Calculated properties

[LDA] Al3In3P5As (P3m1, #156): average electron effective mass = 0.12 m_e